Relaxed structures from a DFT study of Mo(NH3)(PF3)5 adsorbed on Mo/N-terminated β-Mo2N(001)

They can include metastable forms and reference structures, such as a clean host or a free molecule. Learned potentials proposed many of the starting structures, and made any amorphous part.

A slab (F15H3Mo109N55P5), relaxed in rev-vdW-DF2 with the first 108 atoms held:
187
Lattice="12.7318 0 0 0 12.7318 0 0 0 32.5" pbc="T T F"
Mo 2.132 0 6
Mo 6.376 0 6
Mo 10.62 0 6
Mo 2.132 4.244 6
Mo 6.376 4.244 6
Mo 10.62 4.244 6
Mo 2.132 8.488 6
Mo 6.376 8.488 6
Mo 10.62 8.488 6
N 0.01 0 6.094
N 4.254 0 6.094
N 8.498 0 6.094
N 0.01 4.244 6.094
N 4.254 4.244 6.094
N 8.498 4.244 6.094
N 0.01 8.488 6.094
N 4.254 8.488 6.094
N 8.498 8.488 6.094
Mo 0.01 2.122 6.189
Mo 4.254 2.122 6.189
Mo 8.498 2.122 6.189
Mo 0.01 6.366 6.189
Mo 4.254 6.366 6.189
Mo 8.498 6.366 6.189
Mo 0.01 10.61 6.189
Mo 4.254 10.61 6.189
Mo 8.498 10.61 6.189
Mo 2.132 2.122 7.997
Mo 6.376 2.122 7.997
Mo 10.62 2.122 7.997
Mo 2.132 6.366 7.997
Mo 6.376 6.366 7.997
Mo 10.62 6.366 7.997
Mo 2.132 10.61 7.997
Mo 6.376 10.61 7.997
Mo 10.62 10.61 7.997
N 2.132 0 8.091
N 6.376 0 8.091
N 10.62 0 8.091
N 2.132 4.244 8.091
N 6.376 4.244 8.091
N 10.62 4.244 8.091
N 2.132 8.488 8.091
N 6.376 8.488 8.091
N 10.62 8.488 8.091
Mo 0.01 0 8.185
Mo 4.254 0 8.185
Mo 8.498 0 8.185
Mo 0.01 4.244 8.185
Mo 4.254 4.244 8.185
Mo 8.498 4.244 8.185
Mo 0.01 8.488 8.185
Mo 4.254 8.488 8.185
Mo 8.498 8.488 8.185
Mo 0.01 2.122 9.993
Mo 4.254 2.122 9.993
Mo 8.498 2.122 9.993
Mo 0.01 6.366 9.993
Mo 4.254 6.366 9.993
Mo 8.498 6.366 9.993
Mo 0.01 10.61 9.993
Mo 4.254 10.61 9.993
Mo 8.498 10.61 9.993
N 2.132 2.122 10.088
N 6.376 2.122 10.088
N 10.62 2.122 10.088
N 2.132 6.366 10.088
N 6.376 6.366 10.088
N 10.62 6.366 10.088
N 2.132 10.61 10.088
N 6.376 10.61 10.088
N 10.62 10.61 10.088
Mo 2.132 0 10.182
Mo 6.376 0 10.182
Mo 10.62 0 10.182
Mo 2.132 4.244 10.182
Mo 6.376 4.244 10.182
Mo 10.62 4.244 10.182
Mo 2.132 8.488 10.182
Mo 6.376 8.488 10.182
Mo 10.62 8.488 10.182
Mo 0.01 0 11.99
Mo 4.254 0 11.99
Mo 8.498 0 11.99
Mo 0.01 4.244 11.99
Mo 4.254 4.244 11.99
Mo 8.498 4.244 11.99
Mo 0.01 8.488 11.99
Mo 4.254 8.488 11.99
Mo 8.498 8.488 11.99
N 0.01 2.122 12.084
N 4.254 2.122 12.084
N 8.498 2.122 12.084
N 0.01 6.366 12.084
N 4.254 6.366 12.084
N 8.498 6.366 12.084
N 0.01 10.61 12.084
N 4.254 10.61 12.084
N 8.498 10.61 12.084
Mo 2.132 2.122 12.178
Mo 6.376 2.122 12.178
Mo 10.62 2.122 12.178
Mo 2.132 6.366 12.178
Mo 6.376 6.366 12.178
Mo 10.62 6.366 12.178
Mo 2.132 10.61 12.178
Mo 6.376 10.61 12.178
Mo 10.62 10.61 12.178
N 0.009 4.226 14.048
N 8.491 4.258 14.043
N 8.485 8.492 14.03
Mo 10.597 8.471 13.983
N 0.008 12.722 14.04
N 4.259 0.001 14.058
N 8.501 0.005 14.062
Mo 10.621 4.229 14.079
N 4.253 4.262 14.058
N 4.231 8.48 14.063
Mo 6.397 8.474 14.147
N 12.721 8.477 14.107
Mo 2.143 12.716 14.131
Mo 6.382 12.728 14.149
Mo 10.613 0.002 14.154
Mo 0.004 2.109 14.238
Mo 2.116 4.278 14.158
Mo 6.392 4.261 14.168
Mo 12.694 6.372 14.191
Mo 2.092 8.454 14.209
Mo 0.015 10.618 14.248
Mo 4.257 2.136 14.254
Mo 8.522 2.133 14.279
Mo 4.288 6.371 14.264
Mo 8.42 6.391 14.253
Mo 4.234 10.606 14.265
Mo 8.515 10.595 14.279
Mo 6.351 10.629 15.947
Mo 10.673 10.583 15.92
Mo 0.021 0.033 16.024
Mo 2.127 2.102 15.956
Mo 6.371 2.116 15.958
Mo 10.638 2.124 15.974
Mo 6.352 6.363 15.968
Mo 10.712 6.4 15.956
Mo 4.271 8.537 16.049
Mo 2.141 10.634 15.967
Mo 4.26 0.038 16.053
Mo 8.507 0.005 16.052
Mo 4.27 4.2 16.055
Mo 8.496 4.247 16.07
Mo 0.047 4.354 16.07
Mo 8.427 8.521 16.145
N 10.6 8.514 16.051
N 10.611 4.219 16.157
Mo 2.108 6.349 16.167
Mo 0.139 8.47 16.172
N 6.384 0.005 16.322
N 2.176 4.166 16.282
N 6.378 4.246 16.341
N 6.335 8.492 16.313
N 2.138 12.727 16.31
N 10.634 12.713 16.314
N 2.234 8.549 16.36
P 12.592 6.32 17.508
F 12.561 9.483 17.845
F 2.863 6.176 18.026
F 8.545 8.669 18.039
F 10.615 2.324 18.306
F 9.047 4.16 18.414
H 1.157 3.15 18.735
H 2.035 4.547 18.859
P 10.464 3.755 19.217
N 1.335 3.961 19.339
Mo 12.14 5.237 19.741
F 1.465 8.102 19.763
F 8.977 6.571 19.861
F 10.659 8.267 19.976
H 1.762 3.603 20.198
F 9.647 2.993 20.339
P 10.485 6.733 20.323
P 0.966 6.866 20.591
F 2.372 6.323 21.077
P 12.135 4.299 21.857
F 10.164 6.937 21.867
F 0.559 7.648 21.894
F 0.15 2.893 22.032
F 10.822 3.925 22.648
F 0.137 5.031 23.06
